| compound | case | functional | remark | vibrational frequency of C in the fixed host (lowest of three modes) [cm⁻¹] | vibrational frequency of C in the fixed host (middle of three modes) [cm⁻¹] | vibrational frequency of C in the fixed host (highest of three modes) [cm⁻¹] |
|---|---|---|---|---|---|---|
| subsurface interstitial C under the Ni/Si-terminated NiSi(010) surface | axes b < a < c, 1.7 C atoms/nm², most stable site 2.15 to 4.3 Å deep | rev-vdW-DF2 | metastable, as a structure with a displaced host atom lies lower | 497 | 584 | 692 |